First-principles data

Bi12AuGa11O48 in C2/m, no. 12 was studied in HSE, where its density equals 8.30 g/cm³ and its energy above competing phases equals 145 meV/atom.
Within r²SCAN, MgZnHf2N4 in R3m is found to have a density of 8.92 g/cm³, an energy above competing phases of 33 meV/atom and a cohesive energy of 5.78 eV/atom.
Within r²SCAN, Zr36Au16SiC18P in Pm is found to have a density of 9.14 g/cm³, a cohesive energy of 6.40 eV/atom and a states at Fermi level of 0.70 per eV per atom.
ordered Ga0.5Al0.5N in Cmmm, no. 65 was studied in r²SCAN, where its density equals 4.56 g/cm³, its energy above competing phases equals 51 meV/atom and its cohesive energy equals 5.09 eV/atom.
Within GGA-PBEsol, Hf3Re3N in Fd-3m, no. 227 is found to have a density of 16.75 g/cm³, an energy above competing phases of 7 meV/atom and a states at Fermi level of 0.52 per eV per atom.
Y16CuGa15O48 in P-1 was studied in r²SCANh, where its density equals 6.30 g/cm³ and its energy above competing phases equals 33 meV/atom.
Within r²SCAN, OsRh7Ge4 in Pm is found to have a density of 11.96 g/cm³, a cohesive energy of 5.50 eV/atom and a states at Fermi level of 0.632 per eV per atom.
CaIr2As2 in P3221, no. 154 was studied in r²SCAN, where its density equals 9.58 g/cm³, its energy above competing phases equals 59 meV/atom and its cohesive energy equals 5.08 eV/atom.
Within r²SCAN, HfGe in P213, no. 198 is found to have a density of 11.00 g/cm³, an energy above competing phases of 214 meV/atom, a cohesive energy of 5.60 eV/atom and a states at Fermi level of 0.75 per eV per atom.
Within GGA-PBEsol, Zr2Ta3C4Bi2 in P-3m1, no. 164 is found to have a density of 11.59 g/cm³, an energy above competing phases of 40 meV/atom and a states at Fermi level of 0.33 per eV per atom.
Fe4AlSi3 in R3, no. 146 was studied in r²SCAN, where its density equals 6.11 g/cm³, its energy above competing phases equals 39 meV/atom, its cohesive energy equals 4.79 eV/atom and its states at Fermi level equals 0.58 per eV per atom.
Ta15SnGeC14 in P21/m, no. 11 was studied in r²SCAN, where its density equals 13.74 g/cm³, its energy above competing phases equals 35 meV/atom, its cohesive energy equals 8.14 eV/atom and its states at Fermi level equals 0.33 per eV per atom.
Within r²SCAN, ScAu2In in Cmcm, no. 63 is found to have a density of 11.49 g/cm³, an energy above competing phases of 30 meV/atom, a cohesive energy of 3.99 eV/atom and a states at Fermi level of 0.46 per eV per atom.
Y4GaTe3 in I-43m, no. 217 was studied in r²SCAN, where its density equals 5.80 g/cm³, its energy above competing phases equals -1 meV/atom, its cohesive energy equals 4.68 eV/atom and its states at Fermi level equals 0.35 per eV per atom.
Hf2ReIr in P4/mmm, no. 123 was studied in r²SCAN, where its density equals 17.65 g/cm³, its energy above competing phases equals 16 meV/atom and its states at Fermi level equals 0.25 per eV per atom.
Within r²SCAN, Y3MgN3 in P4/mmm is found to have a density of 5.01 g/cm³, a cohesive energy of 5.66 eV/atom and a states at Fermi level of 0.115 per eV per atom.